Relaxed structures from a DFT study of interstitial O near the interface of Al2O3 on GaN(0001)

They can include metastable forms and reference structures, such as a clean host or a free molecule. Learned potentials proposed many of the starting structures, and made any amorphous part.

A periodic cell (Al104Ga150H8N150O159), relaxed in HSE06:
571
Lattice="11.037 11.47 0 -11.92 11.47 0 -0.3313 -0.3754 23.6772" pbc="T T T"
N -3.616 5.501 0.048
N 0.795 10.089 0.037
N -4.055 16.969 0.037
N 0.351 21.563 0.041
N 2.527 4.008 0.08
N -0.522 4.789 0.129
N 6.966 8.558 0.149
N -3.176 13.926 0.113
N 8.303 13.932 0.121
N 2.085 15.477 0.075
N -0.963 16.256 0.122
N 0.335 1.693 0.2
N 4.753 6.268 0.161
N -4.515 8.556 0.155
N -7.574 9.368 0.186
N 3.908 9.369 0.182
N -5.379 11.643 0.234
N 6.101 11.648 0.234
N -0.102 13.158 0.194
N 4.306 17.739 0.174
N 1.686 7.064 0.257
N -1.433 7.832 0.293
N -2.32 10.889 0.282
N 9.157 10.894 0.282
N 1.242 18.536 0.255
N -1.874 19.305 0.29
Ga -8.933 10.63 0.743
Ga 2.547 10.63 0.738
Ga -6.759 12.954 0.669
Ga 4.719 12.957 0.673
Ga -9.761 13.666 0.702
Ga 1.719 13.667 0.7
Ga -4.561 15.21 0.668
Ga 6.913 15.212 0.677
Ga -7.602 15.943 0.741
Ga -1.001 3.015 0.781
Ga 1.226 5.245 0.805
Ga -1.9 6.004 0.808
Ga -4.923 6.753 0.774
Ga 3.487 7.577 0.809
Ga 0.342 8.36 0.832
Ga -5.811 9.83 0.827
Ga 5.672 9.833 0.821
Ga -0.511 11.338 0.798
Ga -3.617 12.2 0.85
Ga -1.441 14.48 0.769
Ga 3.869 15.942 0.751
Ga 0.785 16.715 0.799
Ga -2.34 17.476 0.798
Ga -5.36 18.223 0.764
Ga 3.039 19.048 0.819
Ga -0.099 19.831 0.834
Ga -0.954 22.813 0.801
Ga -2.792 9.084 0.885
Ga 8.687 9.088 0.882
Ga 7.862 12.205 0.854
N 2.114 2.204 2.671
N -0.975 2.982 2.735
N 4.322 4.495 2.701
N -4.949 6.789 2.735
N 6.541 6.792 2.724
N 3.45 7.57 2.744
N -8.937 10.627 2.708
N 2.542 10.626 2.703
N -0.523 11.375 2.74
N 10.956 11.384 2.744
N -6.731 12.913 2.659
N 4.744 12.917 2.663
N 1.673 13.675 2.671
N -1.412 14.445 2.719
N -4.513 15.201 2.667
N 6.953 15.202 2.678
N 3.864 15.963 2.713
N 0.788 16.737 2.741
N -2.302 17.49 2.748
N 1.234 5.267 2.751
N -1.864 6.014 2.763
N 0.353 8.334 2.766
N -2.752 9.089 2.809
N 8.728 9.098 2.804
N -5.829 9.856 2.763
N 5.656 9.861 2.756
N -3.628 12.161 2.776
N 7.851 12.168 2.78
N 2.995 19.038 2.755
N -0.086 19.808 2.768
Ga 2.568 3.975 3.343
Ga 4.774 6.278 3.346
Ga -8.484 12.41 3.341
Ga 2.991 12.409 3.34
Ga -6.267 14.685 3.321
Ga 5.196 14.689 3.333
Ga 0.356 1.706 3.367
Ga -0.531 4.755 3.402
Ga -3.641 5.5 3.364
Ga 1.686 7.059 3.376
Ga -1.417 7.802 3.396
Ga -4.52 8.57 3.406
Ga 6.962 8.574 3.4
Ga -7.609 9.361 3.371
Ga 3.877 9.366 3.361
Ga 0.799 10.114 3.4
Ga -2.296 10.882 3.398
Ga 9.184 10.89 3.4
Ga -5.409 11.657 3.365
Ga 6.068 11.661 3.363
Ga -0.085 13.168 3.356
Ga -3.186 13.954 3.365
Ga 8.283 13.961 3.375
Ga 2.106 15.449 3.359
Ga -0.975 16.222 3.384
Ga -4.072 16.971 3.354
Ga 4.318 17.746 3.355
Ga 1.23 18.518 3.392
Ga -1.859 19.277 3.388
Ga 0.355 21.589 3.403
N 0.348 1.708 5.329
N 2.578 3.979 5.294
N -3.639 5.513 5.317
N 4.779 6.295 5.299
N 1.691 7.062 5.316
N -4.51 8.585 5.348
N 6.975 8.593 5.342
N -7.612 9.359 5.322
N 3.879 9.372 5.308
N 0.788 10.101 5.345
N -2.29 10.872 5.346
N 9.19 10.888 5.348
N -5.396 11.649 5.314
N 6.077 11.659 5.31
N -8.491 12.411 5.302
N 2.981 12.406 5.3
N -0.09 13.157 5.314
N -3.167 13.933 5.32
N 8.292 13.946 5.332
N -6.251 14.686 5.278
N 5.194 14.695 5.296
N 2.095 15.453 5.318
N -0.974 16.217 5.337
N -4.06 16.985 5.306
N 4.308 17.761 5.308
N 1.218 18.515 5.339
N -1.855 19.28 5.337
N 0.343 21.585 5.348
N -0.52 4.756 5.378
N -1.412 7.796 5.35
Ga 1.269 5.27 5.918
Ga -4.962 6.797 5.946
Ga 6.548 6.798 5.946
Ga 3.463 7.583 5.935
Ga -6.725 12.919 5.944
Ga 4.741 12.917 5.947
Ga -4.493 15.204 5.945
Ga -7.564 15.969 5.909
Ga 3.866 15.971 5.926
Ga 2.984 19.042 5.949
Ga -0.084 -0.073 6.002
Ga 2.112 2.212 5.971
Ga -0.981 2.964 5.997
Ga -1.882 6.018 5.981
Ga 0.354 8.312 5.983
Ga -2.729 9.084 5.981
Ga 8.752 9.096 5.973
Ga -5.843 9.869 5.956
Ga 5.644 9.876 5.952
Ga -8.932 10.635 5.973
Ga 2.549 10.628 5.971
Ga -0.526 11.381 5.989
Ga -3.625 12.147 5.958
Ga 7.844 12.15 5.957
Ga 1.663 13.67 5.972
Ga -1.403 14.43 5.975
Ga 6.953 15.206 5.96
Ga 0.783 16.733 5.985
Ga -2.301 17.495 5.963
Ga -0.097 19.798 5.986
N 1.677 5.382 7.827
N -7.468 15.975 7.845
N 2.098 2.221 7.934
N -4.098 3.732 7.916
N -1.991 6.026 7.926
N -4.999 6.834 7.888
N -8.076 7.586 7.897
N 3.532 7.637 7.877
N 0.356 8.288 7.94
N -2.709 9.073 7.931
N -5.85 9.882 7.901
N 5.655 9.893 7.898
N -8.948 10.637 7.921
N 2.533 10.626 7.921
N -0.515 11.365 7.945
N -3.619 12.131 7.911
N 7.826 12.103 7.909
N -6.737 12.92 7.892
N 4.721 12.916 7.895
N 1.653 13.668 7.933
N -1.384 14.416 7.935
N -4.453 15.202 7.893
N 3.854 15.985 7.871
N -2.296 17.493 7.912
N -5.339 18.291 7.889
N -0.099 19.795 7.939
N -3.143 20.566 7.923
N -0.072 -0.073 7.959
N -1.049 2.896 7.952
N 0.773 16.734 7.957
Ga 2.758 3.933 8.541
Ga -6.755 6.308 8.493
Ga 4.814 6.309 8.481
Ga -4.508 8.62 8.517
Ga 6.992 8.623 8.513
Ga -7.62 9.37 8.537
Ga 3.902 9.4 8.542
Ga -5.403 11.667 8.548
Ga -3.156 13.91 8.539
Ga -6.211 14.687 8.504
Ga 5.159 14.699 8.512
Ga 2.116 15.448 8.543
Ga -3.754 5.548 8.572
Ga 1.803 7.177 8.575
Ga -1.41 7.757 8.604
Ga -10.692 10.095 8.613
Ga 0.787 10.078 8.61
Ga -2.283 10.866 8.575
Ga 9.198 10.88 8.582
Ga 6.053 11.667 8.562
Ga -8.495 12.403 8.58
Ga 2.971 12.399 8.583
Ga -0.09 13.13 8.627
Ga 8.217 13.856 8.556
Ga -1.011 16.214 8.577
Ga -4.055 16.995 8.555
Ga 1.22 18.533 8.574
Ga -1.852 19.26 8.583
Ga 0.341 1.7 8.651
Ga -1.046 4.618 8.773
O 0.685 5.115 8.823
N -6.733 6.325 10.417
N 4.792 6.318 10.406
N -4.503 8.67 10.448
N 6.988 8.668 10.446
N -6.274 14.722 10.43
N 5.159 14.721 10.438
N -2.791 2.418 10.493
N 2.624 3.976 10.49
N -3.736 5.54 10.535
N 1.713 7.04 10.545
N -7.635 9.384 10.476
N 3.85 9.372 10.482
N -2.262 10.877 10.521
N 9.21 10.886 10.529
N -5.429 11.718 10.491
N 6.015 11.711 10.509
N -8.526 12.404 10.534
N 2.942 12.389 10.538
N -3.172 13.92 10.475
N 2.144 15.445 10.503
N -4.1 16.999 10.517
N -1.854 19.223 10.537
N 0.331 1.648 10.647
N -1.425 7.73 10.554
N -10.682 10.023 10.577
N 0.795 10.009 10.573
N -0.102 13.098 10.622
N -1.047 16.211 10.552
N 1.241 18.502 10.557
N -0.803 4.689 10.708
Ga 1.135 5.193 10.861
Ga 0.774 16.689 11.006
Ga -4.118 3.712 11.059
Ga 4.383 4.556 11.072
Ga -5.014 6.889 11.084
Ga 6.519 6.868 11.065
Ga -8.012 7.601 11.086
Ga 3.494 7.577 11.089
Ga -2.712 9.104 11.09
Ga 8.771 9.106 11.093
Ga -5.857 9.932 11.064
Ga 5.622 9.912 11.069
Ga -1.443 14.396 11.144
Ga -4.519 15.185 11.054
Ga 3.915 16.03 11.081
Ga 2.123 2.233 11.205
Ga -1.07 2.868 11.228
Ga 0.336 8.218 11.242
Ga -8.947 10.624 11.206
Ga 2.53 10.603 11.207
Ga -3.637 12.138 11.165
Ga 7.804 12.111 11.188
Ga -6.767 12.988 11.154
Ga 4.68 12.99 11.178
Ga 1.67 13.681 11.196
Ga -2.03 6.028 11.344
Ga -11.993 11.27 11.298
Ga -0.513 11.261 11.293
Ga -2.384 17.49 11.272
Ga -0.111 19.711 11.253
H 7.838 12.048 12.726
H -3.597 12.099 12.705
O 1.057 5.016 12.761
O -4.926 7.435 12.839
O 6.591 7.381 12.831
O 0.652 16.502 12.837
O -7.613 7.536 12.887
O 3.896 7.493 12.886
O -2.411 8.969 12.923
O -6.17 10.033 12.876
O 5.327 9.982 12.884
O -7.089 13.359 12.939
O 4.313 13.438 12.948
O -4.598 14.834 12.876
O 6.859 14.84 12.882
O -7.15 16.223 12.92
O 4.316 16.266 12.928
O -2.846 20.426 12.921
O 1.842 2.466 13.049
O 1.392 13.925 13.033
O -1.107 2.941 13.147
O -0.246 10.706 13.091
O -8.939 10.849 13.088
O 2.555 10.829 13.095
O -1.52 14.476 13.081
O -2.88 17.603 13.135
O -0.698 22.175 13.096
O -2.521 6.157 13.176
O 0.217 7.846 13.152
O -0.22 19.321 13.16
Al -3.369 7.708 13.677
Al -6.317 14.751 13.742
Al -3.776 19.137 13.664
Al 0.497 3.596 13.77
Al -6.21 8.429 13.81
Al 5.299 8.367 13.807
Al 5.15 14.787 13.755
Al 0.077 15.055 13.789
Al -2.791 2.904 13.929
Al 4.033 6.053 13.91
Al 0.835 6.351 13.881
Al 4.158 10.868 13.949
Al -7.331 10.955 13.938
Al -3.19 14.375 13.886
Al 3.589 17.573 13.913
Al 0.394 17.849 13.94
Al -0.911 9.201 14.068
Al -1.355 20.668 14.07
Al -10.356 11.123 14.306
Al 1.125 11.135 14.307
Al -9.106 13.872 14.549
Al 2.421 13.858 14.498
O 2.418 6.173 14.731
O -0.301 5.241 14.803
O -3.263 12.807 14.753
O 8.199 12.79 14.762
O -0.726 16.708 14.835
O 1.989 17.674 14.755
Al -2.164 5.761 14.935
O -4.52 8.648 14.866
O 6.965 8.612 14.851
Al -2.577 17.209 14.916
O 4.253 9.403 14.98
O -7.243 9.464 14.972
O 5.08 11.937 15.002
O -6.377 11.952 15.032
O -7.805 15.042 15
O 3.687 15.049 15.009
O 5.082 6.846 15.059
O -6.41 6.901 15.064
O -1.846 7.642 15.115
O -2.281 19.095 15.105
O 0.425 0.769 15.188
O -2.521 4.041 15.199
O 0.705 9.624 15.232
O 9.437 10.246 15.213
O -2.031 10.258 15.217
O -8.862 12.213 15.213
O 2.6 12.211 15.219
O -0.021 12.254 15.177
O 6.224 14.443 15.223
O -5.267 14.451 15.229
O -2.948 15.494 15.18
O 0.259 21.08 15.232
O 0.933 14.608 15.344
O 1.329 3.149 15.358
Al -1.77 11.983 15.371
Al 9.704 11.971 15.36
Al 6.571 12.629 15.589
Al -4.888 12.652 15.6
O -3.974 5.956 15.695
O -4.389 17.415 15.664
Al 7.959 9.634 15.935
Al -3.506 9.652 15.948
Al -4.987 7.347 16.131
Al 6.497 7.317 16.123
Al -4.03 4.228 16.305
Al -4.456 15.695 16.288
Al 2.415 6.477 16.483
Al -7.41 12.318 16.508
Al 4.049 12.306 16.497
Al 1.989 17.972 16.501
Al 0.612 1.971 16.638
Al -0.166 5.055 16.607
O -4.211 11.106 16.563
O 7.242 11.081 16.552
Al 0.198 13.457 16.63
Al -0.591 16.559 16.637
Al 4.063 9.147 16.668
Al -7.41 9.178 16.658
Al -7.57 15.426 16.726
Al 3.889 15.422 16.736
O -1.158 1.445 16.831
O -8.883 8.224 16.842
O 2.577 8.204 16.833
O -1.584 12.942 16.831
O 0.75 6.471 16.898
Al 0.973 9.091 16.885
O 0.307 18.008 16.878
Al 0.523 20.537 16.886
O -1.749 5.83 16.954
Al -1.866 7.613 17.029
O -2.185 17.299 16.962
Al -2.313 19.081 17.025
O -3.51 8.292 17.092
O 7.962 8.275 17.082
O -5.763 12.916 17.217
O 5.699 12.896 17.198
O -8.105 13.836 17.291
O 3.371 13.83 17.299
O 3.235 5.214 17.403
O 5.322 8.045 17.351
O -6.156 8.076 17.358
O -0.71 8.896 17.442
O -5.996 15.987 17.374
O 5.467 15.976 17.379
O 2.778 16.687 17.412
O -1.167 20.372 17.439
O -0.031 3.554 17.508
O 3.971 10.746 17.458
O -7.499 10.764 17.472
O -0.413 15.049 17.504
O -2.978 3.824 17.781
O -3.409 15.294 17.772
Al -1.916 2.464 18.02
Al -2.365 13.928 18.028
Al -4.771 11.836 18.082
Al 6.704 11.83 18.069
O -10.422 12.868 18.122
O 1.059 12.87 18.125
O -9.939 9.846 18.469
O 1.549 9.852 18.47
Al -2.418 5.359 18.699
O 8.052 12.654 18.744
Al -2.857 16.829 18.699
O -3.419 12.653 18.758
O -1.785 7.213 19
Al -8.625 13.795 18.978
Al 2.867 13.795 18.99
O -2.23 18.685 19.003
Al -6.416 7.69 19.07
Al 5.067 7.679 19.067
Al -1.203 9.312 19.119
Al -1.65 20.785 19.118
O 5.903 10.796 19.249
Al -10.393 11.446 19.201
Al 1.091 11.45 19.203
Al -6.031 16.108 19.201
Al 5.447 16.112 19.204
O 2.128 3.682 19.346
O -5.57 10.797 19.257
O -0.631 11.026 19.312
O -1.079 22.498 19.314
Al 0.303 3.472 19.383
Al 2.923 5.323 19.366
O -6.834 6.019 19.416
O 4.644 6.012 19.421
O -7.742 8.821 19.436
O 3.739 8.813 19.42
O -2.793 10.122 19.374
O 8.679 10.124 19.369
Al -7.39 10.659 19.365
Al 4.086 10.652 19.355
Al -0.126 14.943 19.377
O 1.701 15.151 19.364
O -1.211 16.432 19.448
Al 2.484 16.799 19.377
O -0.925 2.201 19.502
O -0.777 4.959 19.456
O 1.669 6.645 19.461
O -1.358 13.676 19.496
O 1.224 18.118 19.458
Al 1.935 8.447 19.649
O -8.536 12.075 19.602
O 2.949 12.072 19.6
O -3.946 5.206 19.711
Al -2.055 11.978 19.686
Al 9.412 11.978 19.68
O -7.117 14.746 19.676
O 4.37 14.747 19.685
O -4.385 16.672 19.707
Al 1.49 19.922 19.653
Al -0.201 6.665 19.814
Al -0.647 18.139 19.818
O -4.992 8.103 19.947
O 6.489 8.104 19.942
Al -4.365 9.69 19.873
Al 7.108 9.693 19.872
O 0.108 8.502 20.081
O -0.338 19.973 20.083
O -10.344 11.188 21.136
O 1.138 11.188 21.136
O 0.535 3.627 21.312
O 3.045 5.135 21.299
O -7.508 10.627 21.326
O 3.973 10.622 21.319
O -5.186 13.571 21.348
O 0.095 15.098 21.309
O 2.605 16.612 21.305
O -2.599 12.103 21.416
O 8.872 12.105 21.414
O 6.293 13.574 21.359
O -9.449 8.653 21.473
O 2.035 8.652 21.468
O -8.521 13.757 21.549
O 2.962 13.755 21.548
O -6.114 16.246 21.53
O 5.362 16.252 21.539
O -2.516 3.862 21.593
O -0.7 6.32 21.558
O -4.236 9.758 21.642
O 7.239 9.76 21.639
Al -6.681 14.416 21.557
Al 4.799 14.42 21.565
O -2.957 15.328 21.586
O -1.145 17.788 21.557
Al -3.877 5.133 21.655
O -3.461 6.923 21.731
O -6.654 7.646 21.75
O 4.826 7.645 21.742
O -1.449 9.261 21.747
Al -8.764 11.928 21.675
Al 2.721 11.926 21.674
Al -4.317 16.601 21.65
O -3.903 18.392 21.726
O -1.895 20.735 21.747
Al 0.476 9.593 21.766
Al 0.03 21.067 21.77
Al 2.234 3.646 21.866
Al -0.871 4.523 21.919
Al -4.85 8.071 21.894
Al 6.629 8.071 21.89
Al -3.574 13.607 21.904
Al 7.905 13.611 21.911
Al 1.794 15.117 21.86
Al -1.312 15.99 21.915
Al 4.478 5.897 21.975
Al -7.822 9.008 22.007
Al 3.66 9.006 22.004
Al 4.035 17.371 21.991
Al -1.852 7.526 22.145
Al -2.712 10.477 22.14
Al 8.762 10.48 22.14
Al -2.295 18.998 22.142
H -0.023 1.3 22.859
H 1.346 6.712 22.916
H -5.673 11.234 22.893
H 5.808 11.245 22.893
H -0.456 12.761 22.853
H 0.907 18.189 22.915
N -6.658 14.336 23.648
N -8.829 11.985 23.652
N 2.653 11.984 23.65
N 4.817 14.34 23.656
